Calculated properties

[SevenNet-0 (machine-learned potential)] BaMg3O5Sr (space group No. 44) (remark: doubtful: the cell and its end members may not have kept one structure): energy of mixing from Sr2Mg3O5 and Ba2Mg3O5 in the Immm structure = 10.75 meV/atom